DFT results

crystal	space group	case	theory	length of the most stretched Ta–Ta bond at 0% shear strain [Å]	length of the most stretched Ta–Ta bond at 1.4% shear strain [Å]	length of the most stretched Ta–Ta bond at 3.5% shear strain [Å]	length of the most stretched Ta–Ta bond at 7% shear strain [Å]	length of the most stretched Ta–Ta bond at 8.8% shear strain [Å]	length of the most stretched Ta–Ta bond at 9.6% shear strain [Å]
Ta	Im-3m, no. 229	pure shear stress on the (110) plane in the [1-10] direction	r2SCAN meta-GGA	3.303	3.326	3.362	3.421	3.450	3.464